WVO4 (P-421m), (001) surface, 11.1 Å film by r2SCAN (remark: doubtful) -> max. atomic spin moment m$_s$ 1.609 Bohr magnetons
tetragonal Ni$_3$Fe(100) surface (No. 129), slab thickness = 6.1 Å by PBEsol -> computed energy gap 0.00 eV
tetragonal Ni$_2$CuAl(100) surface (No. 119), slab thickness = 7.1 Å by MGGAC -> density of states within about 0.2 eV of the Fermi energy 0.701 states/eV per atom
hexagonal Ti$_4$CrAlC$_2$(11$\bar{2}$0) surface (No. 187), slab thickness = 7.5 Å by r2SCAN (remark: doubtful) -> density of states within about 0.2 eV of the Fermi energy 0.531 states/eV per atom, spin polarisation near the Fermi level 11.34 %
Nb6WRh (Pm-3), Mo substituting for W, 1 in 4 by r2SCAN -> lattice constant a 5.182 Å, mean distance between the dopant and its 12 nearest neighbours 2.898 Å, volume change per atom -0.046 %
orthorhombic rubidium permanganate(001) surface (No. 62), slab thickness = 3.8 Å by HSE12s -> CBM depth below vacuum 4.90 eV
TaRuCoAl (F-43m), Zn substituting for Al, 1 in 8 by r2SCAN -> ΔE$_{sub}$ 1.13 eV
Ni$_2$AgSi, film, in (110) orientation,, thickness ≈ 8 Å, indices referred to the ordered cell, Cu substituted for the outermost Ag by HSE06 -> density of states within about 0.2 eV of the Fermi energy 0.262 states/eV per atom
Ti2RuRh (Fm-3m), (110) surface, 10.8 Å film by PBEsol -> density of states within about 0.2 eV of the Fermi energy 0.697 states/eV per atom
orthorhombic Pd$_3$Ag$_5$ (No. 65), neutral Pd-on-Ag antisite defect (site 3 of 3), 32-atom cell, Ag-rich growth conditions by r²SCAN+SOC (remark: doubtful: it includes the strain energy of another functional's geometry) -> formation energy 0.21 eV
CoAl2TeO8 (Cmmm) by HSE06 -> computed energy gap 1.92 eV
In3Al2AsSb4 (I-4m2) by r2SCAN -> computed energy gap 0.45 eV
monoclinic HfTiNi$_2$(010) surface (No. 11), slab thickness = 9.9 Å by HISS -> work function Φ 4.06 eV
BaAlGa3O7 (P63) by HSE06 -> θ$_D$ from the mean sound velocity 540.2 K
Ga3AlSb4 (P-4m2), In substituting for Ga (site 1 of 2), 1 in 12 by MS1 (remark: doubtful: it includes the strain energy of another functional's geometry) -> ΔE$_{sub}$ 0.16 eV
tetragonal Cs$_2$ZnF$_5$ (No. 123) by LDA -> formation energy from the elements -2.65 eV per atom
Sr3VN3 (Cmcm), neutral Sr vacancy (site 2 of 2), 28-atom cell, from the pure elements by HSE06 -> formation energy 3.38 eV
monoclinic BaAgI$_3$(001) surface (No. 12), slab thickness = 5.1 Å by r2SCAN -> CBM depth below vacuum 2.65 eV
trigonal TiSn$_3$S$_8$ (No. 156), Cl-on-S substitution (site 7 of 8), 1 out of 24 by r²SCAN+D3(BJ) (remark: doubtful) -> net spin magnetic moment per cell 0.121 Bohr magnetons, max. atomic spin moment m$_s$ 0.079 Bohr magnetons
hexagonal Sc$_5$Si$_3$ (No. 193), Nb-on-Sc substitution (8-fold site), 1 out of 30 by r²SCAN+SOC -> density of states within about 0.4 eV of the Fermi energy 0.618 states/eV per atom
tetragonal RbGaHf$_2$O$_6$ (No. 123), neutral Ga-on-Hf antisite defect, 30 atoms per supercell by TPSS -> net spin magnetic moment per cell 1 Bohr magnetons, max. atomic spin moment m$_s$ 0.271 Bohr magnetons
wurtzite gallium phosphide, Se-on-Ga substitution, 12.5% Se doping by r2SCAN -> lattice constant a 3.882 Å, lattice constant c 6.419 Å, mean distance between the dopant and its 4 nearest neighbours 2.571 Å, volume change per atom 3.541 %
SrAg$_5$In, film, in (100) orientation,, t ≈ 7 Å, outermost Ag atoms replaced with Hg by r2SCAN -> work function Φ 3.97 eV
rocksalt lead selenide, Mo-on-Pb substitution, 1 out of 16 by TM (remark: doubtful: it includes the strain energy of another functional's geometry) -> ΔE$_{sub}$ 2.41 eV